With DFT-PBEsol, we obtain for neutral H in an interstitial position (H_i) in Pb5SSe3Te [I4mm] (supercell size: 30 atoms, reference: pure elements) a formation energy E_f of 1.52 eV.
With DFT-PBEsol, we obtain for the neutral Al vacancy (V_Al) (site 1 of 2) in InAl3P2As2 [Amm2] (supercell size: 32 atoms, reference: pure elements) (remark: doubtful) a formation energy E_f of 3.31 eV.
With DFT-r2SCAN, we obtain for a neutral Zr antisite on the Nb site (Zr_Nb) (site 1 of 2) in zirconium niobium carbide (ZrNb3C4) [R-3m] (supercell size: 32 atoms, reference: pure elements) a formation energy E_f of -0.68 eV.
Calculations on neutral O in an interstitial position (O_i) in gallium aluminum telluride (Ga2AlTe3) [C2/m] (supercell size: 36 atoms, reference: pure elements) with DFT-PBEsol (remark: doubtful: it includes the strain energy of another functional's geometry) yield a formation energy E_f of -3.23 eV.
Calculations on the neutral Pb vacancy (V_Pb) (site 3 of 3) in lead tin sulfide (Pb5SnS6) [C2/m] (supercell size: 36 atoms, reference: pure elements) with N12 (remark: doubtful: it includes the strain energy of another functional's geometry) yield a formation energy E_f of 1.61 eV.
With PET-OMat-S (machine-learned potential), we obtain for a neutral Cu antisite on the Pt site (Cu_Pt) in Pt-Cu-Ga compound Pt2CuGa [P4/mmm] (supercell size: 32 atoms, reference: pure elements) a formation energy E_f of 0.63 eV.
With GAM, we obtain for the neutral Rh vacancy (V_Rh) (site 4 of 4) in Sr-La-Rh compound SrLa3Rh8 [R3m] (supercell size: 36 atoms, reference: pure elements) (remark: doubtful: it includes the strain energy of another functional's geometry) a formation energy E_f of 1.97 eV.
With DFT-HSE06, we obtain for the neutral Te vacancy (V_Te) (site 1 of 2) in Sc8Si3Te4Se [R-3m] (supercell size: 32 atoms, reference: pure elements) (remark: doubtful: it includes the strain energy of another functional's geometry) a formation energy E_f of 3.83 eV.
With N12, we obtain for neutral F in an interstitial position (F_i) in potassium sodium phosphide (KNa2P) [Pmmn] (supercell size: 32 atoms, reference: pure elements) (remark: doubtful: it includes the strain energy of another functional's geometry) a formation energy E_f of -4.35 eV.
Calculations on the neutral Ru vacancy (V_Ru) (next to 3 Al, 4 Nb and 1 Ti) in Ti-Nb-Ru-Al compound TiNb2Ru4Al [R-3m] (supercell size: 32 atoms, reference: pure elements) with DFT-HSE06 (remark: doubtful: it includes the strain energy of another functional's geometry) yield a formation energy E_f of 2.03 eV.
Calculations on the neutral Y vacancy (V_Y) in yttrium nickel oxide (Y2Ni2O7) [Fd-3m] (supercell size: 44 atoms, reference: pure elements) with DFT-PBEsol yield a formation energy E_f of 12.77 eV.
With r²SCAN+SOC, we obtain for the neutral W vacancy (V_W) in Ta-W compound Ta5W2 [R-3m] (28-atom simulation cell, W-rich chemical potentials) (remark: doubtful: it includes the strain energy of another functional's geometry) a formation energy E_f of 3.30 eV.
With DFT-HSE06, we obtain for a neutral V-on-Ta antisite (next to 3 Ta, 1 Ti and 12 V) in TiTa3V8 [P3m1] (36-atom cell, from the pure elements) (remark: doubtful: it includes the strain energy of another functional's geometry) a formation energy E_f of 0.91 eV.
With DFT-HSE06, we obtain for the neutral Ba vacancy (V_Ba) (3-fold site) in Ba2Mg2Sb2O [P63/mmc] (supercell size: 42 atoms, reference: pure elements) (remark: doubtful: it includes the strain energy of another functional's geometry) a formation energy E_f of 4.94 eV.
With DFT-r2SCAN, we obtain for a neutral Cu antisite on the Sb site (Cu_Sb) (5-fold site) in barium palladium copper antimonide (BaPdCuSb2) [P4/nmm] (supercell size: 30 atoms, reference: pure elements) a formation energy E_f of 2.36 eV.
Calculations on the neutral Ga vacancy (V_Ga) (14-fold site) in Y-Pd-Ga compound YPd4Ga8 [C2/m] (supercell size: 26 atoms, reference: pure elements) with DFT-r2SCAN yield a formation energy E_f of 0.93 eV.
Calculations on the neutral Zr vacancy (V_Zr) (next to 2 C and 4 N) in Hf6Zr2CN7 [Pmmm] (supercell size: 32 atoms, reference: pure elements) with TM (remark: doubtful: it includes the strain energy of another functional's geometry) yield a formation energy E_f of 4.22 eV.
With DFT-HSE06, we obtain for neutral Cu in an interstitial position (Cu_i) in H4CoO2Br2 [C2/m] (supercell size: 27 atoms, reference: pure elements) (remark: doubtful: it includes the strain energy of another functional's geometry) a formation energy E_f of 2.14 eV.
Calculations on the neutral Si vacancy (V_Si) (site 1 of 2) in CsSiTe3 [Cc] (supercell size: 40 atoms, reference: pure elements) with PET-OMat-S (machine-learned potential) yield a formation energy E_f of 1.13 eV.
With DFT-r2SCAN, we obtain for the neutral F vacancy (V_F) (site 2 of 3) in molybdenum manganese fluoride (MoMnF5) [C2/c] (supercell size: 28 atoms, reference: pure elements) (remark: doubtful: it includes the strain energy of another functional's geometry) a formation energy E_f of 5.83 eV.
Calculations on the neutral Si vacancy (V_Si) (next to 3 C) in ordered Si2.5Sn1.5C [Cm] (supercell size: 30 atoms, reference: pure elements) with DFT-HSE06 (remark: doubtful: it includes the strain energy of another functional's geometry) yield a formation energy E_f of 3.88 eV.
With PET-OMat-S (machine-learned potential), we obtain for the neutral Sn vacancy (V_Sn) (site 1 of 2) in ordered Sn0.25Ge0.75 [C2] (36-atom simulation cell, Sn-rich chemical potentials) a formation energy E_f of 2.22 eV.
Calculations on a neutral Ni vacancy in NbIrNi4 [F-43m] (24-atom cell, from the pure elements) with DFT-r2SCAN (remark: doubtful: it includes the strain energy of another functional's geometry) yield a formation energy E_f of 0.94 eV.
With DFT-r2SCAN, we obtain for the neutral Hf vacancy (V_Hf) in lanthanum hafnium oxide (La2HfO5) [Cmcm] (supercell size: 48 atoms, reference: pure elements) a formation energy E_f of 17.93 eV.
Calculations on the neutral Ba vacancy (V_Ba) in barium magnesium copper arsenide (BaMgCuAs2) [I-4m2] (supercell size: 25 atoms, reference: pure elements) with DFT-r2SCAN yield a formation energy E_f of 4.44 eV.
Calculations on the neutral Pd vacancy (V_Pd) in strontium palladium silicide (SrPd4Si2) [P42/mnm] (supercell size: 28 atoms, reference: pure elements) with DFT (LDA) (remark: doubtful: it includes the strain energy of another functional's geometry) yield a formation energy E_f of 2.32 eV.
Calculations on the neutral Co vacancy (V_Co) (site 1 of 5) in cobalt germanide (Co7Ge) [Pmm2] (32-atom simulation cell, Ge-rich chemical potentials) with PET-OMat-S (machine-learned potential) yield a formation energy E_f of 1.85 eV.
With PET-OMat-S (machine-learned potential), we obtain for the neutral Al vacancy (V_Al) (site 3 of 8) in Al8PAs5Sb2 [Cm] (supercell size: 32 atoms, reference: pure elements) a formation energy E_f of 3.87 eV.
Calculations on a neutral Ge antisite on the Ru site (Ge_Ru) in RuCo3Ge3Si [R3] (supercell size: 32 atoms, reference: pure elements) with vdW-DF2 (remark: doubtful: it includes the strain energy of another functional's geometry) yield a formation energy E_f of 3.69 eV.
Calculations on the neutral Pd vacancy (V_Pd) (site 1 of 7) in Pt-Pd compound Pt3Pd13 [Amm2] (32-atom simulation cell, Pd-rich chemical potentials) with MACE-MPA-0 (machine-learned potential) yield a formation energy E_f of 1.33 eV.
Calculations on a neutral Ga-on-Zn antisite (next to 2 Ga and 1 Zn) in Ba3Zn4Ga2 [C2/m] (27-atom cell, from the pure elements) with PET-OMat-S (machine-learned potential) yield a formation energy E_f of -0.43 eV.
With DFT-r2SCAN, we obtain for a neutral Cu interstitial in Mg14CuAl [P-6m2] (48-atom cell, from the pure elements) a formation energy E_f of 0.27 eV.